Ta(110) with adsorbed OH and no other surface species or termination layer, non-dissociative adsorption, θ = 0.81 nm⁻²
functional: RPBE
remark: the same calculation in r2SCAN+rVV10 missed its lab check; at best metastable, as a reacted form is lower in r2SCAN+rVV10
E<sub>ad</sub> (negative values indicate attraction to the surface): -4.53 eV

Mo(110), with half a layer of O in threefold hollows (2×1), N atom (in C3H3N2; bonded to 2 C, and to 2 Mo of the surface) of reacted imidazole (split into C3H3N2 (on Mo) and H (on Mo)), coverage 0.89 per nm²
functional: r2SCAN ΔSCF on r2SCAN+rVV10 geometries
remark: not checked against measurements; other products may be lower
core-level N 1s binding-energy shift (relative to N bonded to 2 C in gaseous imidazole, after adding the adsorbate-free surface's work function): -0.20 eV
initial-state part of the N 1s shift (relative to N bonded to 2 C in gaseous imidazole, after adding the adsorbate-free surface's work function): 2.97 eV
final-state (screening) part of the N 1s shift (relative to N bonded to 2 C in gaseous imidazole, after adding the adsorbate-free surface's work function): -3.17 eV

boron nitride [No. 216], perfect dislocation of pure screw character, 1/2⟨110⟩ dislocation, line along ⟨110⟩, most stable core structure found, dipole array with a core–core distance of 13 Å
functional: r2SCAN
remark: not checked against measurements
θ<sub>min</sub> (dislocation core): 99 deg
widest bond angle at the dislocation core: 122 deg
minimum relative change in atomic Voronoi volume at the dislocation core, relative to bulk: -1.1 %
max[(V<sub>Voronoi</sub> − V<sub>bulk</sub>)/V<sub>bulk</sub>] over core atoms: 11.2 %

C<sub>2</sub>H<sub>2</sub> adsorbed on the Rh (211) facet
functional: rev-vdW-DF2
remark: this method missed its lab check on binding energies
G<sub>ads</sub> (harmonic), 10 Pa, 200 °C: -1.90 eV
G<sub>ads</sub> (harmonic), 10 Pa, 300 °C: -1.64 eV
G<sub>ads</sub> (harmonic), 10 Pa, 400 °C: -1.38 eV

Si(001) with an overlayer of SiO<sub>2</sub>, Si atom (bonded to 3 Si at 2.33 to 2.39 Å; 0.0 Å from the defect's centre; 0.7 Å into the Si from the interface) at a Si dangling bond (backed by three Si, a model of the Pb1 centre) (charge 0; spin moment 1 μB; 0.7 Å into the Si from the interface) in a stack
functional: HSE06
remark: one small model of the interface
IAO atomic charge of silicon in the electronic ground state: -0.12 e

the reaction Al(CH3CH(CH2)CH3)3Cl* + TaCl4* → Al(CH3CH(CH2)CH3)2Cl* + Ta(CH3CH(CH2)CH3)Cl4* on Al-terminated Al3Ta(110)
functional: harmonic transition-state theory on optB88-vdW//rev-vdW-DF2
remark: the same calculation in rev-vdW-DF2 missed its lab check on barriers; a pose with a barely broken bond is lower; the surface itself rearranges
log10 of the reverse rate constant in s⁻¹ at 300 °C, per site at unit coverages: -0.7

α-alumina, Sb replacing Al (Sb<sub>Al</sub>), 1E20 defects/cc, defect charge +2, free-carrier scattering off
functional: r2SCAN + T-matrix and Boltzmann transport
remark: this method missed its lab check on dopants that give free carriers; the defect's scattering is probably a little low
mean defect-induced phonon scattering rate at 2 THz: 1.3 ns⁻¹
mean defect-induced phonon scattering rate at 3 THz: 9.7 ns⁻¹
mean defect-induced phonon scattering rate at 4 THz: 64 ns⁻¹
mean defect-induced phonon scattering rate at 6 THz: 220 ns⁻¹
mean defect-induced phonon scattering rate at 8 THz: 130 ns⁻¹
mean defect-induced phonon scattering rate at 12 THz: 160 ns⁻¹

bare TiN(100) versus amorphous SiO2 with 4.1 OH per nm², initial uptake of bis(tert-butylimido)bis(dimethylamido)molybdenum after the inhibitor acetylacetone (enol) (100 Pa; a full layer wherever it stays), precursor at 10 Pa
functional: transition-state theory on optB88-vdW//r2SCAN+rVV10 (no better than guessing on published processes)
remark: r2SCAN+rVV10 missed its lab check on sticking probabilities; first steps on ideal surfaces, not a film's selectivity; one patch of a glass that a learned potential made; the slab has a lower form; this approach missed its lab check on selectivity; uptake on SiO2 may be too high; uptake on TiN(100) may be too low
lg of the uptake rate on TiN(100) relative to that on SiO<sub>2</sub>, at 150 °C: -50.2
lg of the uptake rate on TiN(100) relative to that on SiO<sub>2</sub>, at 250 °C: -42.8
lg of the uptake rate on TiN(100) relative to that on SiO<sub>2</sub>, at 350 °C: -37.7

amorphous In-Ga-Zn-O (In:Ga:Zn = 1:3:6), O atom (bonded to 2 Ga and 1 Zn; 3.51 Å from the defect) at interstitial H (charge +1; as a hydroxyl; nearest metals Zn at 2.4 Å, Zn at 2.5 Å, Zn at 2.5 Å, Zn at 2.6 Å and Ga at 2.8 Å)
functional: LAK on r2SCAN geometries
remark: such values missed their lab check; a learned potential made the glass
oxygen-17 quadrupolar coupling C_Q: 4.57 MHz

2H-WSe2 (P63/mmc) with As on 6.25% of the Se sites (2.0×10²¹ cm⁻³), bulk layered crystal, periodic array of neutral dopants, at the undoped r2SCAN+rVV10 lattice, no spin-orbit coupling
functional: LAK on r2SCAN+rVV10 geometries
remark: the same calculation in HSE06 missed its lab check
calculated energy gap change of the dopant-free host with an equal number of holes in a homogeneous neutralizing background: 0.001 eV

aqueous Si-Si cleavage reaction between HF and the SiH<sub>2</sub>(OH)-SiH<sub>2</sub>SiH<sub>3</sub> cluster model of silicon, plus 3 explicit H2O, etchant conc. 1 M, proceeding associatively
functional: LC-ωPBE-D3(BJ)/SMD//B3LYP-D4
remark: this method missed its lab check; the change with temperature is unreliable
log10(k<sub>Eyring</sub>/s⁻¹) per bond at 80 °C with 1 mol/L etchant: -2.5

Y<sub>4</sub>PtGa<sub>12</sub> [No. 229], r2SCAN-optimized geometry
functional: PBEsol
average carrier speed at the Fermi level: 6.60 ×10⁵ m/s

α-quartz SiO2 [P3221], vacancy of O, net spin 1 μB at charge +1 and 0 μB at charge 0, in a metastable form at charge +1
functional: DD-r2SCAN
remark: one charge is never the lowest (negative U); such barriers missed their lab check, and real ones can be far lower
E<sub>b</sub> (Marcus), hole capture, q = 0: 0.12 eV

H-free a-SiO_xC_y with 9 at.% C (cell composition Si<sub>42</sub>C<sub>10</sub>O<sub>64</sub>), reaction Si-O + NH3 → Si-NH2 + H-O of one molecule with one Si-O bond, single typical site: bond length 1.66 Å, Si under attack with 3 O and 1 C neighbors, departing O with 2 Si neighbors and a bond angle of 129°
functional: transition-state theory on r2SCAN+rVV10
remark: not checked against measurements; the glass is a bond-switching model; other bonds change too; no tunnelling or back reaction
log10 of the reaction rate per bond in s⁻¹ at 400 °C, in equilibrium with the gas at 1 bar: -6.5
log10 of the reaction rate per bond in s⁻¹ at 900 °C, in equilibrium with the gas at 1 bar: -1.8

perovskite SrTiO3 with 2 La for Sr and 2 Sc for Ti in 8 formula units, one quasi-random cell, stress-free, space group Cc, pseudocubic axes a ≤ b ≤ c
functional: PBEsol
remark: the same calculation in r2SCAN+rVV10 missed its lab check; the cell is polar, so this may be a frozen ferroelectric's response; its symmetry isn't settled; omits the quantum motion that keeps real SrTiO3 non-polar
soft-mode wavenumber along a: 144 cm^-1
soft phonon frequency for polarization along b: 144 cm^-1
soft phonon frequency for polarization along c: 59 cm^-1
a-axis soft-mode contribution normalized to the a-axis ionic dielectric constant: 0.15
relative contribution of the soft mode to the lattice dielectric constant along b: 0.15
soft-mode dielectric strength normalised to the sum over all polar phonons (E ∥ c): 0.10

gas-phase reaction WCl<sub>6</sub> + HI → WCl<sub>5</sub>I + HCl
functional: transition-state theory with Eckart tunneling on PW6B95-D3(BJ)//ωB97X-D3(BJ)
remark: the same calculation in ωB97M-V missed its lab check on rates
log10 k at 100 °C (high-pressure limit, k in cm³ molecule⁻¹ s⁻¹): -29.2
log10 k at 200 °C (high-pressure limit, k in cm³ molecule⁻¹ s⁻¹): -25.6
log10 k at 300 °C (high-pressure limit, k in cm³ molecule⁻¹ s⁻¹): -23.2
log10 k at 400 °C (high-pressure limit, k in cm³ molecule⁻¹ s⁻¹): -21.5

dissociative electron capture by gaseous MnI(CO)₂ to give Mn(CO)₂⁻ and atomic iodine
functional: PBE0-D3(BJ)//ωB97X-D3(BJ)
remark: not checked against measurements; a ground state's spin is unsure
minimum energy thermochemically required for the reaction at 0 K: 2.24 eV

CH<sub>3</sub>C(C)O adsorbed on the Co (0001) facet
functional: rev-vdW-DF2
nearest surface Co distance from adsorbate C: 1.87 Å
nearest surface Co distance from adsorbate O: 1.95 Å
max. C-C bond length (adsorbate): 1.50 Å
d_C–H of the adsorbed species: 1.10 Å
d_C–O of the adsorbed species: 1.31 Å

polar o-phase ZrO<sub>2</sub>:Ge (12.5% of cations) with the Ge atoms clustered on neighbouring sites, unclamped Zr<sub>28</sub>Ge<sub>4</sub>O<sub>64</sub> supercell, homogeneous polarization inversion that interconverts the polar and nonpolar layers
functional: r2SCAN+rVV10
mean distance moved by the anions relative to the cations: 0.385 Å
path-averaged effective charge of an anion: -1.93 e

electron-impact ion-pair formation from gas-phase In(AsH<sub>3</sub>) giving AsH<sub>3</sub>⁺ + In⁻
functional: r2SCAN-D4//ωB97X-D3(BJ)
remark: not checked against measurements; an atom's spin-orbit lowering may be too small
minimum energy thermochemically required for the reaction at 0 K: 9.39 eV

ionization of [Ga(NO<sub>3</sub>)(H<sub>2</sub>O)<sub>5</sub>]²⁺ in water to H⁺ and the conjugate base [Ga(NO<sub>3</sub>)(OH)(H<sub>2</sub>O)<sub>4</sub>]⁺, ligand, in any protonation state: nitrate
functional: PBE0-D3(BJ)/SMD//B3LYP-D4 with 12 explicit outer waters
remark: the same calculation in ωB97M-V/SMD missed its lab check; the method's mean absolute error on like measurements is 2.2 log units
acid dissociation exponent at 25 °C: 2.7

clean Ir(111), Si atom (in SiH; bonded to H, and to 3 Ir of the surface; one of 2 alike) of reacted Si2H6 (split into H2Si2 (on Ir) and 4 × H (on Ir)), surface coverage 0.98 nm⁻²
functional: r2SCAN ΔSCF on r2SCAN+rVV10 geometries
remark: its lab check passed, but had no case like this; other products may be lower
binding energy E<sub>b</sub> of the silicon 2p3/2 level with respect to the Fermi energy after calibration to one experimental line: 99.81 eV

gas-phase dissociation Zr(NCO)(OMe)3 → Zr(NCO)(OMe)2 + OCH3
functional: r2SCAN-D4//ωB97X-D3(BJ)
remark: not checked against measurements
dissociation energy at 0 K: 4.69 eV

V_O point defect at the 180° DW on (100) in o-ZrO<sub>2</sub> (Pca2_1), with the tetragonal pattern reversed and the polar layers in register, charge +2, defect at (0.25, 0.25, 0.25) of the non-polar parent's cell, 4-fold O site, one defect per 51 Å² of wall, wall moving with oxygen crossing the cation plane
functional: PBEsol on r2SCAN+rVV10 geometries
remark: not checked against measurements; the wall slides freely from some places; uncorrected for its images' field, which can attract the wall
overall migration barrier of the domain wall past the defect in the easier direction: 0.397 eV
largest overall uphill energy for the domain wall to get past the defect, harder of the two directions: 0.404 eV

amorphous In-Ga-Zn-O (In:Ga:Zn = 1:3:2), O atom (bonded to 2 In and 1 Ga; to 3 In and 1 Ga without the defect; 3.34 Å from the defect) at interstitial H (charge -1; as a hydroxyl; nearest metals Zn at 2.4 Å, In at 2.7 Å, In at 2.8 Å, Ga at 2.8 Å and Ga at 3.0 Å)
functional: LAK on r2SCAN geometries
remark: such values missed their lab check; a learned potential made the glass; it may ionize in a larger cell; metals trap two of the electrons, and in HSE06 such forms are almost never as stable as charge +1
oxygen-17 quadrupolar coupling C_Q: 4.32 MHz

otherwise hydrogen-terminated 4H-SiC(000-1) surface with steps one bilayer high, reaction SiH4(g) → SiH3* + H* (dissociative adsorption; SiH3 goes to the C atom and H to the Si atom) at an atom of a step's edge and a top atom bonded to it (bare Si and bare C), in-plane supercell area 2.62 nm²
functional: ωB97M-V//r2SCAN+rVV10
remark: r2SCAN+rVV10 missed its lab check on barriers
activation energy with respect to the adsorbed reactant: 0.20 eV
E<sub>TS</sub> − E(separated reactants): -0.20 eV
reverse barrier height E<sub>b</sub>,rev: 3.06 eV
ΔE‡_overall, largest rise from any state to a subsequent one: 0.20 eV

a C dangling bond (backed by three Si) near the interface of SiO2 on the polar faces of 4H-SiC, 0.8 Å into the 4H-SiC from interface 2, the C face, (000-1), of 4H-SiC against SiO2, total charge 0, reaction: C• + H2O → C-OH + H
functional: RPBE
remark: one path at one site in one model; not checked against measurements
E<sub>a</sub> (forward): 2.21 eV
back-reaction barrier, E<sub>b</sub>,rev: 0.72 eV
energy of the final state relative to the initial state: 1.49 eV

gas-phase reaction HN(CH3)2 + Si(OCH3)(OSiH3)3 → Si(OH)(OSiH3)3 + N(CH3)3, second reactant: a molecular model of a methoxy group; surface modeled: silica
functional: PW6B95-D3(BJ)//ωB97X-D3(BJ)
remark: not checked against measurements
reaction enthalpy ΔH<sub>r</sub> (298 K): -35.4 kJ mol⁻¹

gaseous Pd(OH)⁺, triplet, cation of: hydroxopalladium
functional: B2GP-PLYP-D3(BJ)//ωB97X-D3(BJ)
remark: the singlet is spin-contaminated, so the true gap is probably about twice this
singlet–triplet splitting ΔE<sub>ST</sub> (singlet minus triplet, no ZPE): 0.16 eV

aqueous cleavage of the Si-C bond of Si(OH)3-C2H5 (a cluster model of a low-k film, as made or after a plasma) by water, 3 further explicit waters, in pure water, dissociative path
functional: LC-ωPBE-D3(BJ)/SMD//B3LYP-D4
remark: this method missed its lab check
ΔG(separated reactants → reactant complex) at 25 °C: 17.5 kJ mol⁻¹
Gibbs energy of the first transition state relative to the separated reactants (Si-C breaks and 3 H transfers, 25 °C): 205.3 kJ/mol
Gibbs energy of the reaction intermediate referenced to the infinitely separated reactants (after bond scission, with no group in its place, 25 °C): 126.4 kJ mol⁻¹
Gibbs free energy of the product complex relative to the separated reactants at 25 °C: -71.9 kJ mol⁻¹

bare TiN(100), reaction Ru(EtCp)2 → C14H17Ru* + H* (by C-H scission, on the surface's metal atoms; Ru(EtCp)2 = bis(ethylcyclopentadienyl)ruthenium) at a full inhibitor layer of butanethiol (bound by BuSH → C4H9S* + ½ H2; 5.6 per nm²), less one molecule per cell,, 1.78 nm² cell, gas at 10 Pa
functional: transition-state theory on r2SCAN+rVV10
remark: not checked against measurements; from a constrained structure, not a true saddle; the final products' energy is unknown; the inhibitors move aside, over an unknown barrier; the reference layer relaxed to a lower form; with estimated vibrations
log10(net TOF / s⁻¹) at 150 °C, without competing reactions: -27.1
log10(net TOF / s⁻¹) at 250 °C, without competing reactions: -22.1
log10(net TOF / s⁻¹) at 350 °C, without competing reactions: -18.7

the gas-phase reaction RhH(CO)4 → Rh(CO)4 + H
functional: a collision-limit estimate on r2SCAN-D4//PBE0-D3(BJ) with Lindemann falloff
remark: not checked against measurements
common logarithm of an upper bound to k in s⁻¹ at 300 °C, N<sub>2</sub> bath gas at 100 Pa: -8.5